Simulation summary

MgRuSb₂ (R3m, rhombohedral) / DFT (LDA) / theoretical band gap Eg: 0.00 eV
RhPt (R-3m) / DFT (r2SCAN) / theoretical band gap Eg: 0.00 eV
ordered VTa₀.₅Nb₀.₅O₄ (Pm, monoclinic), FM / DFT (PBE) / theoretical band gap Eg: 0.00 eV
CdF2 (P42/mnm) / hybrid DFT (HSE06) / theoretical band gap Eg: 4.94 eV [measured: CdF2 (Fm-3m): band gap 8.0 eV (approximate value)]
zinc-blende ZnSe (F-43m), -2.25% biaxial strain in the (110) plane, other dimensions held / GW (G₀W₀@PBE) / theoretical band gap Eg: 2.53 eV [measured: unstrained ZnSe (F-43m): band gap 2.58 eV (298 K)]
O₂Sc₂Te (I4/mmm, tetragonal), uniaxial ε_[001] = +2%, ε⊥ = 0 / DFT (PBE) (remark: doubtful: the gap is so narrow that the bands may be crossed or inverted) / theoretical band gap Eg: 0.08 eV
strontium gallium tantalate (P4/mcc, tetragonal) / hybrid DFT (HSE06) / theoretical band gap Eg: 4.72 eV
ordered Mg₀.₂₅Hg₀.₂₅Zn₀.₅S (P3m1, trigonal), (0001) biaxial strain, ε = +2.4% / HSE06@PBE / theoretical band gap Eg: 1.87 eV